DFT results

Within r2SCAN meta-GGA, AgAuF6 (P-3, No. 147) is found to have an E_f of -1.12 eV atom⁻¹. Ti3Sr2O8 (C2/m, No. 12) was studied in HSE06 hybrid DFT, where its E_f equals -3.28 eV atom⁻¹. IrSc3O6 (R-3, No. 148) was studied in MACE-MPA-0 (machine-learned potential), where its E_f equals -2.89 eV atom⁻¹. Cu4Pt3Ta3 (P3m1, No. 156) was studied in r2SCAN-L (remark: doubtful: it includes the strain energy of another functional's geometry), where its E_f equals 0.01 eV atom⁻¹. Within r2SCAN meta-GGA, AlZnAgSe3 (Cm, No. 8) (Cm order with 57% unlike pairs) is found to have an E_f of -0.74 eV atom⁻¹. Within mBEEF, C10H6Br2N2O4 (P-1, No. 2) (remark: doubtful: it includes the strain energy of another functional's geometry) is found to have an E_f of -0.31 eV atom⁻¹. Within SCAN+rVV10, HgV (Pm-3m, No. 221) (remark: not the ground state) is found to have an E_f of 0.27 eV atom⁻¹. C9H10As2 (P21) was studied in rVV10, where its E_f equals 0.10 eV atom⁻¹. MoNbF6 (Fm-3m, No. 225) was studied in r2SCAN meta-GGA, where its E_f equals -2.76 eV atom⁻¹. ordered Mg1.5Zn1.5P2 (P-43m, No. 215) was studied in MACE-MPA-0 (machine-learned potential), where its E_f equals -0.29 eV atom⁻¹. Within HSE06 hybrid DFT, Al3NiPt2 (P-4m2, No. 115) (remark: doubtful: it includes the strain energy of another functional's geometry) is found to have an E_f of -0.73 eV atom⁻¹. Mo5Ti (P-3m1, No. 164) was studied in HSE06 hybrid DFT (remark: doubtful: it includes the strain energy of another functional's geometry), where its E_f equals -0.08 eV atom⁻¹. Within r2SCAN meta-GGA, Ba3Nb2ZrO9 (P-3m1) is found to have an E_f of -3.32 eV atom⁻¹. Within r2SCAN+rVV10, a 2D sheet of GeSbGaTe4 is found to have an E_f of -0.08 eV atom⁻¹. FeMgC2O6 (R-3, No. 148) was studied in r2SCAN meta-GGA, where its E_f equals -1.83 eV atom⁻¹. CsKHgPb (Ama2) was studied in DFT-LDA (remark: doubtful: it includes the strain energy of another functional's geometry), where its E_f equals -0.26 eV atom⁻¹. Within r2SCAN meta-GGA, BiBa4Te2I (I4/mmm, No. 139) is found to have an E_f of -1.88 eV atom⁻¹. Within PET-OMat-S (machine-learned potential), SnNiPt5Si2 (I-4m2, No. 119) is found to have an E_f of -0.57 eV atom⁻¹. NaOsOBr4 (C2/m) was studied in DFT-LDA (remark: doubtful: it includes the strain energy of another functional's geometry), where its E_f equals -1.11 eV atom⁻¹. Within DFT (PBEsol), Cu2HgGeTe4 (Ama2) is found to have an E_f of -0.04 eV atom⁻¹. ordered Rb0.25Li0.75GaH (Pm, No. 6) was studied in SevenNet-0 (machine-learned potential) (remark: doubtful: it relaxed to a cell whose proportions differ from the given one's by over 8%), where its E_f equals -0.20 eV atom⁻¹. Within DFT-LDA, MoNbSeTe3 (P-6m2, No. 187) (remark: doubtful: it includes the strain energy of another functional's geometry) is found to have an E_f of -0.47 eV atom⁻¹. Ca2MnSe3 (Cmcm) (spins ferromagnetic) was studied in r2SCAN meta-GGA, where its E_f equals -1.75 eV atom⁻¹. RuMo5 (P4/mmm, No. 123) was studied in DFT (PBEsol), where its E_f equals 0.11 eV atom⁻¹. Cs2TlPO4 (Imm2) was studied in DFT (PBEsol), where its E_f equals -2.00 eV atom⁻¹. SnAu5Mg (P4/mmm, No. 123) was studied in LAK (remark: doubtful: it includes the strain energy of another functional's geometry), where its E_f equals -0.11 eV atom⁻¹. ordered Sn1.5Si2.5GeC3 (P3m1, No. 156) was studied in r2SCAN+rVV10, where its E_f equals 0.33 eV atom⁻¹. AgAuPbO2 (C2/c) was studied in DFT-LDA (remark: doubtful: it relaxed to a cell whose proportions differ from the given one's by over 8%), where its E_f equals -0.68 eV atom⁻¹. AlHg2RbTe4 (I222, No. 23) was studied in DFT (PBEsol), where its E_f equals -0.42 eV atom⁻¹. Within SCAN, ordered Sr0.5Ca0.5Pt3Ga2 (P6/mmm, No. 191) (remark: doubtful: it includes the strain energy of another functional's geometry) is found to have an E_f of -1.02 eV atom⁻¹. Within MACE-MPA-0 (machine-learned potential), hafnium oxide (HfO2) (Pbca, No. 61) is found to have an E_f of -3.71 eV atom⁻¹. Measurements on HfO2 (monoclinic, P21/c) find a formation enthalpy of -1144.7 kJ/mol (298 K). Zn6RhMn (Fm-3m, No. 225) was studied in MACE-MPA-0 (machine-learned potential), where its E_f equals -0.17 eV atom⁻¹.